Calculated properties

RbK₂CeCl₆ (P2₁/c)
functional: r²SCAN+U
electron effective mass for density of states calculations: 35 m₀
conduction-band effective DOS at 300 K: 5.2e+21 per cm³
E(next same-spin CB) − E(lowest CB): 0.00 eV
ΔE from CBM to opposite-spin CBM: 0.83 eV
valence band DOS mass: 24 m₀
effective valence band density of states (300 K): 2.9e+21 per cm³

C₁₈H₂₀CuN₄O₆ (P-1)
functional: r²SCAN+rVV10
electron effective mass for density of states calculations: 7.7 m₀
conduction-band effective DOS at 300 K: 5.4e+20 per cm³
E(next same-spin CB) − E(lowest CB): 0.67 eV
ΔE from CBM to opposite-spin CBM: 0.69 eV
effective mass (holes): 12 m₀
valence band DOS mass: 5.5 m₀

double perovskite Ba₂YBiO₆ (Fm-3m)
functional: DFT-r2SCAN
electron effective mass for density of states calculations: 1.1 m₀
conduction-band effective DOS at 300 K: 2.8e+19 per cm³
energy of the next conduction band above the lowest one: 2.33 eV
effective mass (holes): 2.2 m₀
valence band DOS mass: 7.2 m₀
effective valence band density of states (300 K): 4.9e+20 per cm³

ZnTeO₄ (C2/c)
functional: DFT-r2SCAN
electron effective mass for density of states calculations: 0.36 m₀
conduction-band effective DOS at 300 K: 5.5e+18 per cm³
energy of the next conduction band above the lowest one: 2.74 eV
effective mass (holes): 3.6 m₀
valence band DOS mass: 11 m₀
effective valence band density of states (300 K): 9.4e+20 per cm³

cristobalite-type BPO4 (I-4)
functional: DFT-r2SCAN
electron effective mass for density of states calculations: 0.56 m₀
conduction-band effective DOS at 300 K: 1.1e+19 per cm³
energy of the next conduction band above the lowest one: 1.15 eV
effective mass (holes): 4.2 m₀
valence band DOS mass: 12 m₀
effective valence band density of states (300 K): 1e+21 per cm³

C₁₂H₉NO₃ (P-1)
functional: r²SCAN+rVV10
electron effective mass for density of states calculations: 12 m₀
conduction-band effective DOS at 300 K: 1e+21 per cm³
energy of the next conduction band above the lowest one: 0.11 eV
effective mass (holes): 2.3 m₀
valence band DOS mass: 4.1 m₀
effective valence band density of states (300 K): 2.1e+20 per cm³

BaCu2SnSeS3 (P1)
functional: r²SCAN+rVV10
electron effective mass for density of states calculations: 0.31 m₀
conduction-band effective DOS at 300 K: 4.3e+18 per cm³
energy of the next conduction band above the lowest one: 0.91 eV
effective mass (holes): 1.2 m₀
valence band DOS mass: 1.9 m₀
effective valence band density of states (300 K): 6.8e+19 per cm³

LiDyW₂O₈ (P2/c)
functional: DFT-r2SCAN
electron effective mass for density of states calculations: 5.6 m₀
conduction-band effective DOS at 300 K: 3.3e+20 per cm³
energy of the next conduction band above the lowest one: 0.00 eV
effective mass (holes): 3.4 m₀
valence band DOS mass: 4.1 m₀
effective valence band density of states (300 K): 2.1e+20 per cm³

K2NaSb (P63/mmc)
functional: r²SCAN+rVV10
electron effective mass for density of states calculations: 0.17 m₀
conduction-band effective DOS at 300 K: 1.7e+18 per cm³
energy of the next conduction band above the lowest one: 1.74 eV
effective mass (holes): 1.9 m₀
valence band DOS mass: 3.2 m₀
effective valence band density of states (300 K): 1.5e+20 per cm³

K₂SnSb₂Se₆ (P-3)
functional: r²SCAN+rVV10
electron effective mass for density of states calculations: 0.50 m₀
conduction-band effective DOS at 300 K: 8.8e+18 per cm³
energy of the next conduction band above the lowest one: 1.43 eV
effective mass (holes): 1.1 m₀
valence band DOS mass: 4.5 m₀
effective valence band density of states (300 K): 2.4e+20 per cm³

Rb₄SnSiS₆ (Cm)
functional: r²SCAN+rVV10
electron effective mass for density of states calculations: 1.2 m₀
conduction-band effective DOS at 300 K: 3.2e+19 per cm³
energy of the next conduction band above the lowest one: 0.80 eV
effective mass (holes): 10 m₀
valence band DOS mass: 6.6 m₀
effective valence band density of states (300 K): 4.2e+20 per cm³

NaLi₆TaO₆ (R-3m)
functional: DFT-r2SCAN
electron effective mass for density of states calculations: 0.78 m₀
conduction-band effective DOS at 300 K: 1.7e+19 per cm³
energy of the next conduction band above the lowest one: 0.72 eV
effective mass (holes): 2.0 m₀
valence band DOS mass: 2.2 m₀
effective valence band density of states (300 K): 8e+19 per cm³